Compound	Symmetry	Case	measured	Method	Remark	Result
Sn2TaSe4Te2	C2/m	-1% biaxial strain in the (001) plane	-	rVV10	-	unit-cell edge length a 13.90 angstrom; lattice constant b 3.781 angstrom; c-axis lattice parameter 9.738 angstrom; calculated density 6.502 g/cm3; mean nearest-neighbor separation 2.723 angstrom; minimum distance from Se to its nearest neighbors 2.637 angstrom
PbSe₂	No. 58	-	-	HSE06	-	unit-cell edge length a 5.704 angstrom; lattice constant b 7.383 angstrom; c-axis lattice parameter 4.591 angstrom; calculated density 6.274 g/cm3; mean nearest-neighbor separation 2.595 angstrom; average distance from Se to the nearest atom 2.356 angstrom
GeSi3	Cm	-	-	r²SCAN	-	unit-cell edge length a 12.88 angstrom; lattice constant b 3.885 angstrom; c-axis lattice parameter 6.727 angstrom; calculated density 3.143 g/cm3; mean nearest-neighbor separation 2.366 angstrom; ∠(a, c) of the conventional cell 100.0 degrees
MgTe	No. 216	-	a = 6.42 Å (zincblende); MgTe (wurtzite, P63mc): density = 3.86 g/cm³ (calculated density)	r²SCAN	-	unit-cell edge length a 6.465 angstrom; calculated density 3.733 g/cm3; mean nearest-neighbor separation 2.800 angstrom; minimum distance from Te to its nearest neighbors 2.800 angstrom; distance from Te to its farthest first-shell neighbor 2.800 angstrom
Mg3Pt4Zn	I4/mmm	-	-	r²SCAN	-	unit-cell edge length a 4.139 angstrom; c-axis lattice parameter 14.09 angstrom; calculated density 12.64 g/cm3; mean nearest-neighbor separation 2.705 angstrom
SrZnSi	No. 194	-	a = 4.3, c = 9.02 Å (Ni2In type, X-ray diffraction), density = 4.13 g/cm³ (Ni2In type, direct density measurement)	r²SCAN	-	unit-cell edge length a 4.271 angstrom; c-axis lattice parameter 9.050 angstrom; calculated density 4.206 g/cm3; mean nearest-neighbor separation 2.760 angstrom
TaFeIr2	I-4m2	-	-	r²SCAN	not the ground state	unit-cell edge length a 3.800 angstrom; c-axis lattice parameter 8.087 angstrom; calculated density 17.67 g/cm3; mean nearest-neighbor separation 2.687 angstrom
HfNb₃S₆	No. 148	-	-	HSE06	-	unit-cell edge length a 9.268 angstrom; c-axis lattice parameter 17.05 angstrom; calculated density 5.103 g/cm3; mean nearest-neighbor separation 2.436 angstrom; average distance d_avg from Nb to the 9 nearest atoms 2.738 angstrom
AlBNP	Pmm2	-1.2% uniaxial strain along [001]	-	r²SCAN	-	unit-cell edge length a 2.769 angstrom; lattice constant b 3.380 angstrom; c-axis lattice parameter 4.739 angstrom; calculated density 3.099 g/cm3; mean nearest-neighbor separation 1.791 angstrom; minimum distance from Al to its nearest neighbors 1.907 angstrom
Mg2Cd2HgTe5	Imm2	+0.8% biaxial strain in the (100) plane	-	r²SCAN	-	unit-cell edge length a 4.596 angstrom; lattice constant b 23.28 angstrom; c-axis lattice parameter 6.543 angstrom; calculated density 5.275 g/cm3; mean nearest-neighbor separation 2.818 angstrom; minimum distance from Hg to its nearest neighbors 2.856 angstrom
C₂F₄	No. 14	-	-	HSE06+D3	-	unit-cell edge length a 4.484 angstrom; c-axis lattice parameter 6.319 angstrom; calculated density 2.154 g/cm3; mean nearest-neighbor separation 1.318 angstrom; ∠(a, c) of the conventional cell 118.5 degrees; minimum distance from F to its nearest neighbors 1.318 angstrom
NiCN₂	No. 166	-4.5% biaxial strain in the (0001) plane	-	HSE06	-	unit-cell edge length a 3.030 angstrom; c-axis lattice parameter 14.11 angstrom; calculated density 4.383 g/cm3; mean nearest-neighbor separation 1.434 angstrom; minimum distance from Ni to its nearest neighbors 2.085 angstrom; distance from Ni to its farthest first-shell neighbor 2.085 angstrom
Rb₂VF₄	No. 139	-1% biaxial strain in the (001) plane	-	HSE06	-	unit-cell edge length a 4.147 angstrom; c-axis lattice parameter 14.03 angstrom; calculated density 4.100 g/cm3; mean nearest-neighbor separation 2.302 angstrom; minimum distance from V to its nearest neighbors 2.073 angstrom; distance from V to its farthest first-shell neighbor 2.098 angstrom
In2C3N6	C2/m	-	-	HSE06	-	unit-cell edge length a 13.48 angstrom; lattice constant b 3.662 angstrom; c-axis lattice parameter 5.203 angstrom; calculated density 4.524 g/cm3; mean nearest-neighbor separation 1.382 angstrom; ∠(a, c) of the conventional cell 88.81 degrees
AlB₂N₂P	No. 119	-	-	r²SCAN	-	unit-cell edge length a 2.980 angstrom; c-axis lattice parameter 12.63 angstrom; calculated density 3.184 g/cm3; mean nearest-neighbor separation 1.774 angstrom; minimum distance from B to its nearest neighbors 1.720 angstrom; distance from B to its farthest first-shell neighbor 1.905 angstrom
Mg₅CdZn₂O₈	No. 123	at 2.5 GPa	-	HSE06	-	unit-cell edge length a 3.045 angstrom; c-axis lattice parameter 17.12 angstrom; calculated density 5.155 g/cm3; mean nearest-neighbor separation 2.077 angstrom; minimum distance from O to its nearest neighbors 2.044 angstrom; distance from O to its farthest first-shell neighbor 2.354 angstrom